According to PET-MAD-S 1.6 (machine-learned potential), monoclinic CdZnCa2Si2 [No. 12] has a Debye temperature from elastic constants of 372.5 K.
According to AM05, rhombohedral TlLiRbSb [No. 160] has a Debye temperature from elastic constants of 133.3 K.
At the HSE06 level, K6Au4BrCl [I4/mmm] shows a Debye temperature from elastic constants of 136.1 K.
According to HSE06, tetragonal MgBa3N2O [No. 123] has a Debye temperature from elastic constants of 263.4 K.
According to PBEsol, LaInS2 [R3m] has a Debye temperature from elastic constants of 196.8 K.
According to PBE0, orthorhombic Ti2CdZnMg2O8 [No. 44] has a Debye temperature from elastic constants of 549.2 K.
At the PBEsol level, monoclinic NaKSb2O4 [No. 5] shows a Debye temperature from elastic constants of 243.7 K.
At the PBEsol level, tetragonal AlIn2ScN4 [No. 82] shows a Debye temperature from elastic constants of 458.8 K.
At the r2SCAN level, SrGa2O4 [P21/m] shows a Debye temperature from elastic constants of 503.5 K.
According to HSE06, rhombohedral Al2ZnCa [No. 166] has a Debye temperature from elastic constants of 382.1 K.
According to HSE06, orthorhombic Al2RhRu2Ti [No. 65] has a Debye temperature from elastic constants of 538.6 K.
According to PBEsol, monoclinic ZrLuBa2O6 [No. 12] has a Debye temperature from elastic constants of 334.5 K.
At the PBEsol level, tetragonal Ga3CuP2Se2 [No. 115] shows a Debye temperature from elastic constants of 342.6 K.
According to PET-OMAD-S (machine-learned potential), hexagonal AlNbTiC [No. 186] has a Debye temperature from elastic constants of 613.4 K.
According to GFN1-xTB (tight binding), orthorhombic Sn5Ge4Si [No. 44] has a Debye temperature from elastic constants of 213.3 K.
According to SG4, tetragonal ZnBeS2 [No. 122] has a Debye temperature from elastic constants of 477.2 K.